Task: estimate the PBEsol result for Ni₂AuIn₄ (space group R3̄m) (remark: without LO-TO splitting).
Answer: maximum zone-center phonon frequency (no LO-TO splitting) 192 1/cm

Q: What does PBEsol give for V₆Fe₇ (space group R3̄m) (remark: doubtful; without LO-TO splitting)?
A: The maximum zone-center phonon frequency (no LO-TO splitting) is 394 1/cm.

Task: estimate the MACE-MPA-0 (machine-learned potential) result for Cd5SeTe4 (space group I-4m2) (remark: without LO-TO splitting).
Answer: maximum zone-center phonon frequency (no LO-TO splitting) 170 1/cm

Task: estimate the PBEsol result for ScSnO2 (space group R-3m) (remark: without LO-TO splitting).
Answer: maximum zone-center phonon frequency (no LO-TO splitting) 574 1/cm

Task: estimate the MACE-MPA-0 (machine-learned potential) result for Ca₂LaZn₂Ga₂ (space group R3̄m) (remark: without LO-TO splitting).
Answer: maximum zone-center phonon frequency (no LO-TO splitting) 167 1/cm

Q: What does SevenNet-0 (machine-learned potential) give for La₅YAg₄ (space group P4/mmm) (remark: without LO-TO splitting)?
A: The maximum zone-center phonon frequency (no LO-TO splitting) is 103 1/cm.

Q: What does MACE-MPA-0 (machine-learned potential) give for HfTiTaPd (space group P4mm) (remark: without LO-TO splitting)?
A: The maximum zone-center phonon frequency (no LO-TO splitting) is 204 1/cm.

Task: estimate the MACE-MPA-0 (machine-learned potential) result for Ti₅Co₄Al (space group P4/mmm) (remark: without LO-TO splitting).
Answer: maximum zone-center phonon frequency (no LO-TO splitting) 317 1/cm

Q: What does PET-MAD-S 1.6 (machine-learned potential) give for Sc₂PdAg (space group P4/mmm) (remark: without LO-TO splitting)?
A: The maximum zone-center phonon frequency (no LO-TO splitting) is 233 1/cm.

Q: What does PET-OMAD-S (machine-learned potential) give for LaAg3Al (space group I4mm) (remark: doubtful: it relaxed to a cell whose proportions differ from the given one's by over 8%; without LO-TO splitting)?
A: The maximum zone-center phonon frequency (no LO-TO splitting) is 297 1/cm.

Q: What does MACE-MPA-0 (machine-learned potential) give for Ti₆NO₂ (space group P3̄1m) (remark: without LO-TO splitting)?
A: The maximum zone-center phonon frequency (no LO-TO splitting) is 486 1/cm.

Task: estimate the PBEsol result for Ba₄PdCuZn₂ (space group P6̄m2) (remark: without LO-TO splitting).
Answer: maximum zone-center phonon frequency (no LO-TO splitting) 172 1/cm